The reaction SiF4(g) → SiF3* + F* (dissociative adsorption) at two neighbouring rebonded atoms at a step's foot (bare Si and bare Si) on otherwise H-covered Si(001)-2×1 with rebonded SB steps (4.73 nm² cell) was studied in r2SCAN+rVV10, where its bond distance of the new Si-Si bond in the product state equals 2.31 Å and its d(F-Si) of the new bond, product equals 1.61 Å.